{"compound": "MgRhCoSi (110) surface", "space_group": "F-43m, No. 216", "system": "film 6.2 angstroms in thickness", "method": "vdW-DF3-opt2", "N(E) within ~0.2 eV of EF [states/eV per atom]": 0.696}